BSE on r2SCAN run on YAB (YAB) (space group R32) finished: linear dichroism of the O K edge = 2.30 Mb, depth of the O K edge's first peak under the conduction band by the Bethe-Salpeter equation = 1.7 eV